Calculated properties

Calculations on Li2HfI6 [P-31m] with r2SCAN+rVV10 yield a ΔHf of -1.14 eV per atom.

With r2SCAN+rVV10, we obtain for ordered PbBr0.5Cl1.5 [Pn-3m] a ΔHf of -1.31 eV per atom.

With DFT-r2SCAN, we obtain for Li4ZnP2 [R-3m] a ΔHf of -0.67 eV per atom.

With r2SCAN+D4, we obtain for Hg2AsCl [Pmma] a ΔHf of -0.37 eV per atom.

Calculations on barium hydride iodide [P4/nmm] with DFT-PBEsol yield a ΔHf of -1.28 eV per atom.

With DFT-HSE06, we obtain for tetragonal perovskite rubidium calcium fluoride a ΔHf of -3.57 eV per atom.

Calculations on Li2Mg2Pt [R-3m] with r2SCAN+rVV10 yield a ΔHf of -0.45 eV per atom.

With r2SCAN+rVV10, we obtain for Cs2SnH2F4 [C2/m] a ΔHf of -2.15 eV per atom.

Calculations on Ba5In2Ga3Bi [P-6m2] with DFT-r2SCAN yield a ΔHf of -0.69 eV per atom.

With vdW-DF3-opt2, we obtain for TaTeSe [C2/m] a ΔHf of -0.57 eV per atom.

With DFT-r2SCAN, we obtain for ThCu2Ge2 [I4/mmm] a ΔHf of -0.52 eV per atom.

Calculations on Pd4Ag2P [P4/mmm] with DFT-PBEsol yield a ΔHf of -0.33 eV per atom.